Calculated properties

Calculations on the reaction O-H* + BCl3 → O-BCl2* + HCl (first ligand exchange) on hydroxylated wurtzite ZnO (0001) bearing 5.6 bridging OH/nm² (1.08 nm² cell) with RPBE//r2SCAN+rVV10 (remark: r2SCAN+rVV10 missed its lab check on barriers; a barrierless path may exist; a higher saddle may lie on the way; other bonds change too; the polar slab has an unscreened field; the saddle may be that of another motion) yield an activation barrier from an intermediate of 1.57 eV, an E_TS relative to the separated reactants of -0.80 eV, a barrier for the reverse step from an intermediate of 1.25 eV and an overall activation energy (maximum energy increase from any state to any later state, including desorption) of 1.57 eV.

With HSE06 hybrid DFT, we obtain for N on O's site in cubic Y2O3 [Ia-3] (net spin 1 μB at charge +2 and 0 μB at charge +1) (remark: one charge is never the lowest (negative U); the spin is unsure; the host also self-traps holes; such barriers missed their lab check, and real ones can be far lower) a classical hole-capture energy barrier from the crossing of the configuration-coordinate curves, initial charge +1 of 0.10 eV and a nonradiative hole capture barrier in the Marcus approximation, charge state +1 before capture of 0.11 eV.

With PBE0-D3(BJ)//ωB97X-D3(BJ), we obtain for the exchange reaction Al(CH3)2Cl(g) + SiH(CH3)3(g) → AlH(CH3)2(g) + SiCl(CH3)3(g) (remark: not checked against measurements) an enthalpy of reaction at 298 K of 57.5 kJ mol⁻¹.

With r2SCAN meta-GGA, we obtain for an In atom (with a share of the trapped electrons; neighbours O at 2.17, 2.19, 2.19 and 2.36 Å; nearest metal In at 2.88 Å; 2.01 Å from the defect) at an O vacancy holding one H (charge -1; as H on metal; the missing O was bonded to 3 In; nearest metals In at 1.9 Å, In at 2.0 Å, In at 2.4 Å, In at 3.0 Å and Ga at 3.5 Å) in amorphous In-Ga-Zn-O (In:Ga:Zn = 3:2:1) (remark: not checked against measurements; a learned potential made the glass; metals trap two of the electrons, and in HSE06 such forms are almost never as stable as charge +1; without the cell's charged background, about 0.2 eV higher per unit of positive charge; with the core hole its sign may differ) an initial-state chemical shift of the In 1s binding energy from its mean in the defect-free film of 0.36 eV and a change in the atom's initial-state In 1s binding energy on introducing the defect of 0.52 eV.